Within r2SCAN with spin–orbit coupling, Ag2 Ge1 S3 [Cmc2_1, no. 36] (remark: The undoped crystal's own electrons and holes change the coefficient by 10 μV/K or more up to 10¹⁸ per cm³ at 900 K, and the second set's often at heavier doping and lower temperature too. Those values hang on the gap, and on giving electrons and holes the same relaxation time. r2SCAN usually makes a gap too narrow. HSE06 gives these bands a gap of 1.62 eV) is found to have a relaxation-time-normalized electrical conductivity of the undoped crystal at 600 K of 0.00066 ×10¹⁸ per Ω m s and a relaxation-time-normalized electrical conductivity of the undoped crystal at 900 K of 0.023 ×10¹⁸ per Ω m s. ordered ZnTe0.8Se0.2 [P3m1, no. 156] was studied in r2SCAN with spin–orbit coupling (remark: The undoped crystal's own electrons and holes change the coefficient by 10 μV/K or more up to 10¹⁸ per cm³ at 900 K, and the second set's often at heavier doping and lower temperature too. Those values hang on the gap, and on giving electrons and holes the same relaxation time. r2SCAN usually makes a gap too narrow. HSE06 gives these bands a gap of 1.22 eV), where its relaxation-time-normalized electrical conductivity of the undoped crystal at 600 K equals 0.00091 ×10¹⁸ per Ω m s and its relaxation-time-normalized electrical conductivity of the undoped crystal at 900 K equals 0.020 ×10¹⁸ per Ω m s. Within r2SCAN with spin–orbit coupling, Ba2 Te3 [P-1, no. 2] (remark: The undoped crystal's own electrons and holes change the coefficient by 10 μV/K or more up to 10¹⁸ per cm³ at 900 K, and the second set's often at heavier doping and lower temperature too. Those values hang on the gap, and on giving electrons and holes the same relaxation time. r2SCAN usually makes a gap too narrow. HSE06 gives these bands a gap of 1.41 eV) is found to have a relaxation-time-normalized electrical conductivity of the undoped crystal at 600 K of 0.00068 ×10¹⁸ per Ω m s and a relaxation-time-normalized electrical conductivity of the undoped crystal at 900 K of 0.037 ×10¹⁸ per Ω m s. Ag1 Bi1 Sr1 [P6_3/mmc, no. 194] was studied in r2SCAN with spin–orbit coupling (remark: The undoped crystal's own electrons and holes change the coefficient by 10 μV/K or more up to 10¹⁹ per cm³ at 300 K, up to 10²⁰ at 600 K and up to 10²⁰ at 900 K, and the second set's often at heavier doping and lower temperature too. Those values, of which some even have their sign reversed, hang on the overlap, and on giving electrons and holes the same relaxation time. r2SCAN can close a real gap), where its undoped electrical conductivity over relaxation time along the a axis at room temperature equals 7.6 ×10¹⁸ per Ω m s, its undoped electrical conductivity over relaxation time along the a axis at 600 K equals 14 ×10¹⁸ per Ω m s, its undoped electrical conductivity over relaxation time along the a axis at 900 K equals 20 ×10¹⁸ per Ω m s, its intrinsic electrical conductivity in the c direction divided by the relaxation time at room temperature equals 1.5 ×10¹⁸ per Ω m s, its intrinsic electrical conductivity in the c direction divided by the relaxation time at 600 K equals 2.7 ×10¹⁸ per Ω m s and its intrinsic electrical conductivity in the c direction divided by the relaxation time at 900 K equals 4.0 ×10¹⁸ per Ω m s.